- orthorhombic Sr<sub>2</sub>Fe<sub>2</sub>O<sub>5</sub> in #46: r2SCAN+U and HSE06 maximum longitudinal piezoelectric stress coefficient 0.56 C/m2, largest longitudinal piezoelectric charge coefficient 4.6 pC/N, maximum shear piezoelectric coefficient d 8.9 pC/N, hydrostatic d coefficient magnitude 1.0 pC/N, piezoelectric voltage constant g<sub>33</sub> maximized over crystal orientation 24.0 mV m/N, square of the maximum thickness-mode electromechanical coupling factor 0.8 %
- hexagonal ordered W<sub>0.5</sub>Mo<sub>0.5</sub>Se<sub>2</sub> in #187: r2SCAN+rVV10 and r2SCAN maximum longitudinal piezoelectric stress coefficient 0.09 C/m2, largest longitudinal piezoelectric charge coefficient 0.6 pC/N, maximum shear piezoelectric coefficient d 1.2 pC/N, hydrostatic d coefficient magnitude 0.0 pC/N, piezoelectric voltage constant g<sub>33</sub> maximized over crystal orientation 4.3 mV m/N, square of the maximum thickness-mode electromechanical coupling factor 0.0 %
- orthorhombic Ba<sub>2</sub>TmInSe<sub>5</sub> in #36: r2SCAN+rVV10 and r2SCAN maximum longitudinal piezoelectric stress coefficient 0.21 C/m2, largest longitudinal piezoelectric charge coefficient 4.1 pC/N, maximum shear piezoelectric coefficient d 6.5 pC/N, hydrostatic d coefficient magnitude 3.9 pC/N, piezoelectric voltage constant g<sub>33</sub> maximized over crystal orientation 36.2 mV m/N, square of the maximum thickness-mode electromechanical coupling factor 0.6 %
- tetragonal Y<sub>2</sub>Mo<sub>3</sub>O<sub>12</sub> in #113: r2SCAN maximum longitudinal piezoelectric stress coefficient 0.13 C/m2, largest longitudinal piezoelectric charge coefficient 2.1 pC/N, maximum shear piezoelectric coefficient d 5.4 pC/N, hydrostatic d coefficient magnitude 0.0 pC/N, piezoelectric voltage constant g<sub>33</sub> maximized over crystal orientation 28.9 mV m/N, square of the maximum thickness-mode electromechanical coupling factor 0.2 %
- trigonal BaMgO<sub>2</sub> in #152: r2SCAN maximum longitudinal piezoelectric stress coefficient 0.62 C/m2, largest longitudinal piezoelectric charge coefficient 8.0 pC/N, maximum shear piezoelectric coefficient d 16.4 pC/N, hydrostatic d coefficient magnitude 0.0 pC/N, piezoelectric voltage constant g<sub>33</sub> maximized over crystal orientation 69.3 mV m/N, square of the maximum thickness-mode electromechanical coupling factor 2.5 %
- tetragonal Zr<sub>2</sub>Pt<sub>2</sub>AlSb in #122: r2SCAN maximum longitudinal piezoelectric stress coefficient 0.24 C/m2, largest longitudinal piezoelectric charge coefficient 1.6 pC/N, maximum shear piezoelectric coefficient d 2.9 pC/N, hydrostatic d coefficient magnitude 0.0 pC/N, piezoelectric voltage constant g<sub>33</sub> maximized over crystal orientation 8.9 mV m/N, square of the maximum thickness-mode electromechanical coupling factor 0.1 %
- monoclinic GeVMoO<sub>6</sub> in #7: r2SCAN+U and HSE06 maximum longitudinal piezoelectric stress coefficient 1.53 C/m2, largest longitudinal piezoelectric charge coefficient 3.8 pC/N, maximum shear piezoelectric coefficient d 6.2 pC/N, hydrostatic d coefficient magnitude 2.8 pC/N, piezoelectric voltage constant g<sub>33</sub> maximized over crystal orientation 15.3 mV m/N, square of the maximum thickness-mode electromechanical coupling factor 2.1 %
- Cd5TeSe4 in P3m1: r2SCAN+rVV10 and r2SCAN maximum longitudinal piezoelectric stress coefficient 0.31 C/m2, largest longitudinal piezoelectric charge coefficient 7.4 pC/N, maximum shear piezoelectric coefficient d 11.6 pC/N, hydrostatic d coefficient magnitude 0.2 pC/N, piezoelectric voltage constant g<sub>33</sub> maximized over crystal orientation 78.3 mV m/N, square of the maximum thickness-mode electromechanical coupling factor 1.3 %
- cubic ZrOS in #198: r2SCAN maximum longitudinal piezoelectric stress coefficient 0.66 C/m2, largest longitudinal piezoelectric charge coefficient 5.4 pC/N, maximum shear piezoelectric coefficient d 9.4 pC/N, hydrostatic d coefficient magnitude 0.0 pC/N, piezoelectric voltage constant g<sub>33</sub> maximized over crystal orientation 34.9 mV m/N, square of the maximum thickness-mode electromechanical coupling factor 1.3 %
- La3(TeO6)(BO3) in P63: r2SCAN maximum longitudinal piezoelectric stress coefficient 0.17 C/m2, largest longitudinal piezoelectric charge coefficient 0.9 pC/N, maximum shear piezoelectric coefficient d 2.9 pC/N, hydrostatic d coefficient magnitude 1.1 pC/N, piezoelectric voltage constant g<sub>33</sub> maximized over crystal orientation 7.5 mV m/N, square of the maximum thickness-mode electromechanical coupling factor 0.1 %
- orthorhombic Ga<sub>5</sub>As<sub>2</sub>PS<sub>3</sub> in #25: r2SCAN maximum longitudinal piezoelectric stress coefficient 0.28 C/m2, largest longitudinal piezoelectric charge coefficient 2.9 pC/N, maximum shear piezoelectric coefficient d 6.3 pC/N, hydrostatic d coefficient magnitude 0.5 pC/N, piezoelectric voltage constant g<sub>33</sub> maximized over crystal orientation 27.8 mV m/N, square of the maximum thickness-mode electromechanical coupling factor 0.6 %
- CsBiNb2O7 in Pmc21: r2SCAN maximum longitudinal piezoelectric stress coefficient 2.64 C/m2, largest longitudinal piezoelectric charge coefficient 18.8 pC/N, maximum shear piezoelectric coefficient d 34.0 pC/N, hydrostatic d coefficient magnitude 13.2 pC/N, piezoelectric voltage constant g<sub>33</sub> maximized over crystal orientation 60.3 mV m/N, square of the maximum thickness-mode electromechanical coupling factor 14.4 %
- tetragonal Cu<sub>2</sub>ZnZrS<sub>4</sub> in #121: r2SCAN maximum longitudinal piezoelectric stress coefficient 0.16 C/m2, largest longitudinal piezoelectric charge coefficient 3.3 pC/N, maximum shear piezoelectric coefficient d 6.1 pC/N, hydrostatic d coefficient magnitude 0.0 pC/N, piezoelectric voltage constant g<sub>33</sub> maximized over crystal orientation 33.3 mV m/N, square of the maximum thickness-mode electromechanical coupling factor 0.2 %
- tetragonal Zr<sub>2</sub>RuPtBi<sub>2</sub> in #122: r2SCAN maximum longitudinal piezoelectric stress coefficient 0.77 C/m2, largest longitudinal piezoelectric charge coefficient 7.2 pC/N, maximum shear piezoelectric coefficient d 15.6 pC/N, hydrostatic d coefficient magnitude 0.0 pC/N, piezoelectric voltage constant g<sub>33</sub> maximized over crystal orientation 28.9 mV m/N, square of the maximum thickness-mode electromechanical coupling factor 1.2 %
- tetragonal CuGaSiSe<sub>4</sub> in #82: r2SCAN maximum longitudinal piezoelectric stress coefficient 0.07 C/m2, largest longitudinal piezoelectric charge coefficient 1.1 pC/N, maximum shear piezoelectric coefficient d 4.4 pC/N, hydrostatic d coefficient magnitude 0.0 pC/N, piezoelectric voltage constant g<sub>33</sub> maximized over crystal orientation 12.9 mV m/N, square of the maximum thickness-mode electromechanical coupling factor 0.1 %
- orthorhombic SrCaCuO<sub>3</sub> in #44: r2SCAN and HSE06 maximum longitudinal piezoelectric stress coefficient 0.30 C/m2, largest longitudinal piezoelectric charge coefficient 1.8 pC/N, maximum shear piezoelectric coefficient d 5.1 pC/N, hydrostatic d coefficient magnitude 0.5 pC/N, piezoelectric voltage constant g<sub>33</sub> maximized over crystal orientation 15.0 mV m/N, square of the maximum thickness-mode electromechanical coupling factor 0.4 %
- orthorhombic Ag(O<sub>2</sub>)F in #20: r2SCAN and HSE06 maximum longitudinal piezoelectric stress coefficient 0.41 C/m2, hydrostatic d coefficient magnitude 0.0 pC/N, square of the maximum thickness-mode electromechanical coupling factor 7.0 %
- LaYGa2O6 in Pmc21: r2SCAN maximum longitudinal piezoelectric stress coefficient 0.24 C/m2, largest longitudinal piezoelectric charge coefficient 1.3 pC/N, maximum shear piezoelectric coefficient d 2.1 pC/N, hydrostatic d coefficient magnitude 0.4 pC/N, piezoelectric voltage constant g<sub>33</sub> maximized over crystal orientation 6.6 mV m/N, square of the maximum thickness-mode electromechanical coupling factor 0.1 %
- orthorhombic CuAlTeS in #24: r2SCAN maximum longitudinal piezoelectric stress coefficient 0.04 C/m2, largest longitudinal piezoelectric charge coefficient 0.4 pC/N, maximum shear piezoelectric coefficient d 0.9 pC/N, hydrostatic d coefficient magnitude 0.0 pC/N, piezoelectric voltage constant g<sub>33</sub> maximized over crystal orientation 5.0 mV m/N, square of the maximum thickness-mode electromechanical coupling factor 0.0 %
- MgZn2WO6 in R3: r2SCAN maximum longitudinal piezoelectric stress coefficient 1.68 C/m2, largest longitudinal piezoelectric charge coefficient 8.9 pC/N, maximum shear piezoelectric coefficient d 11.4 pC/N, hydrostatic d coefficient magnitude 2.9 pC/N, piezoelectric voltage constant g<sub>33</sub> maximized over crystal orientation 26.4 mV m/N, square of the maximum thickness-mode electromechanical coupling factor 3.4 %
- tetragonal CrTiMoO<sub>6</sub> in #102: r2SCAN+U and HSE06 maximum longitudinal piezoelectric stress coefficient 1.49 C/m2, largest longitudinal piezoelectric charge coefficient 3.6 pC/N, maximum shear piezoelectric coefficient d 6.1 pC/N, hydrostatic d coefficient magnitude 3.2 pC/N, piezoelectric voltage constant g<sub>33</sub> maximized over crystal orientation 9.1 mV m/N, square of the maximum thickness-mode electromechanical coupling factor 1.3 %
- monoclinic BaSr<sub>3</sub>Zr<sub>4</sub>O<sub>12</sub> in #6: r2SCAN maximum longitudinal piezoelectric stress coefficient 0.37 C/m2, largest longitudinal piezoelectric charge coefficient 2.0 pC/N, maximum shear piezoelectric coefficient d 3.9 pC/N, hydrostatic d coefficient magnitude 0.4 pC/N, piezoelectric voltage constant g<sub>33</sub> maximized over crystal orientation 5.8 mV m/N, square of the maximum thickness-mode electromechanical coupling factor 0.1 %
- orthorhombic Mg<sub>2</sub>TaN<sub>3</sub> in #36: r2SCAN maximum longitudinal piezoelectric stress coefficient 1.56 C/m2, largest longitudinal piezoelectric charge coefficient 24.5 pC/N, maximum shear piezoelectric coefficient d 27.9 pC/N, hydrostatic d coefficient magnitude 6.0 pC/N, piezoelectric voltage constant g<sub>33</sub> maximized over crystal orientation 175 mV m/N, square of the maximum thickness-mode electromechanical coupling factor 15.4 %
- tetragonal ordered Mg<sub>0.5</sub>Cd<sub>0.5</sub>Se in #122: r2SCAN+rVV10 and r2SCAN maximum longitudinal piezoelectric stress coefficient 0.27 C/m2, largest longitudinal piezoelectric charge coefficient 5.7 pC/N, maximum shear piezoelectric coefficient d 10.2 pC/N, hydrostatic d coefficient magnitude 0.0 pC/N, piezoelectric voltage constant g<sub>33</sub> maximized over crystal orientation 78.7 mV m/N, square of the maximum thickness-mode electromechanical coupling factor 1.2 %
- α-Si3N4 in P31c: r2SCAN maximum longitudinal piezoelectric stress coefficient 0.16 C/m2, largest longitudinal piezoelectric charge coefficient 0.4 pC/N, maximum shear piezoelectric coefficient d 0.5 pC/N, hydrostatic d coefficient magnitude 0.2 pC/N, piezoelectric voltage constant g<sub>33</sub> maximized over crystal orientation 5.6 mV m/N, square of the maximum thickness-mode electromechanical coupling factor 0.1 %
- CuMnInTe3 in Cm: r2SCAN+rVV10 and PBEsol+U maximum longitudinal piezoelectric stress coefficient 0.08 C/m2, largest longitudinal piezoelectric charge coefficient 1.7 pC/N, maximum shear piezoelectric coefficient d 3.4 pC/N, hydrostatic d coefficient magnitude 0.5 pC/N, piezoelectric voltage constant g<sub>33</sub> maximized over crystal orientation 15.0 mV m/N, square of the maximum thickness-mode electromechanical coupling factor 0.1 %
- tetragonal AgCNH<sub>2</sub>S<sub>2</sub> in #122: r2SCAN maximum longitudinal piezoelectric stress coefficient 0.09 C/m2, largest longitudinal piezoelectric charge coefficient 2.4 pC/N, maximum shear piezoelectric coefficient d 5.8 pC/N, hydrostatic d coefficient magnitude 0.0 pC/N, piezoelectric voltage constant g<sub>33</sub> maximized over crystal orientation 30.9 mV m/N, square of the maximum thickness-mode electromechanical coupling factor 0.1 %
- trigonal Y<sub>3</sub>Ga<sub>5</sub>SiO<sub>14</sub> in #143: r2SCAN maximum longitudinal piezoelectric stress coefficient 1.52 C/m2, largest longitudinal piezoelectric charge coefficient 26.6 pC/N, maximum shear piezoelectric coefficient d 52.8 pC/N, hydrostatic d coefficient magnitude 4.9 pC/N, piezoelectric voltage constant g<sub>33</sub> maximized over crystal orientation 102 mV m/N, square of the maximum thickness-mode electromechanical coupling factor 5.4 %
- orthorhombic LiGaS<sub>2</sub> in #33: r2SCAN maximum longitudinal piezoelectric stress coefficient 0.24 C/m2, largest longitudinal piezoelectric charge coefficient 3.9 pC/N, maximum shear piezoelectric coefficient d 7.3 pC/N, hydrostatic d coefficient magnitude 0.6 pC/N, piezoelectric voltage constant g<sub>33</sub> maximized over crystal orientation 57.0 mV m/N, square of the maximum thickness-mode electromechanical coupling factor 0.9 %
- ScRhTe in F-43m: r2SCAN maximum longitudinal piezoelectric stress coefficient 0.29 C/m2, largest longitudinal piezoelectric charge coefficient 2.7 pC/N, maximum shear piezoelectric coefficient d 4.6 pC/N, hydrostatic d coefficient magnitude 0.0 pC/N, piezoelectric voltage constant g<sub>33</sub> maximized over crystal orientation 14.8 mV m/N, square of the maximum thickness-mode electromechanical coupling factor 0.2 %
- hexagonal Ba<sub>3</sub>V<sub>2</sub>O<sub>3</sub>S<sub>4</sub> in #173: r2SCAN and PBEsol+U maximum longitudinal piezoelectric stress coefficient 0.37 C/m2, largest longitudinal piezoelectric charge coefficient 6.7 pC/N, maximum shear piezoelectric coefficient d 9.4 pC/N, hydrostatic d coefficient magnitude 0.8 pC/N, piezoelectric voltage constant g<sub>33</sub> maximized over crystal orientation 40.9 mV m/N, square of the maximum thickness-mode electromechanical coupling factor 0.9 %
- rhombohedral BaB<sub>2</sub>O<sub>4</sub> in #161: r2SCAN maximum longitudinal piezoelectric stress coefficient 0.12 C/m2, hydrostatic d coefficient magnitude 1.1 pC/N, square of the maximum thickness-mode electromechanical coupling factor 0.4 %